DFT results

- Rb4Au2Te (I4/mmm): r²SCAN volume per atom 42.1 Å^3/atom
- monoclinic BiGaO3 (Cm, #8): HSE06 theoretical minimum direct band gap 3.90 eV
- Cd2CoO4 (Fd-3m): r²SCAN+U largest site-resolved magnetic moment 3.00 Bohr magnetons, saturation magnetic polarisation J_s 0.00 T, energy by which FM order is favored over the best competing order -88 meV per magnetic atom
- CoF3 (C2221), transition: Néel: r²SCAN+U fit to orders Weiss temperature θ from a fit to spin-configuration energies -463 K, magnon band width W_mag (fit to spin configurations) 57 meV, magnon speed from a fit to the energies of magnetic configurations 18.9 km s⁻¹
- tetragonal K3RuO4 (I-42m, #121): r²SCAN spin polarisation of the current along its most favourable direction 0.0 %, maximum altermagnetic spin splitting 0.00 eV, mean altermagnetic spin-splitting energy ⟨ΔE⟩ 0.000 eV
- tetragonal CsSc2F7 (I4/mcm, #140): r²SCAN formation energy -4.04 eV/atom
- RbKGeF6 (P63mc): HSEsol magnetic moment 0.00 Bohr magnetons per atom
- orthorhombic Ni3BP (Pnma, #62): r²SCAN magnetic moment 0.00 Bohr magnetons per atom